The Naᵢ defect in MoNa₂O₄ in No. 227 was studied in r²SCAN, where its interstitial sodium binding energy equals -0.47 eV, its voltage for inserting one sodium atom equals -0.47 V, its effective volume of one added sodium atom equals 52.2 Å^3 and its change in the cell's net magnetic moment due to a single sodium interstitial equals 1 μB.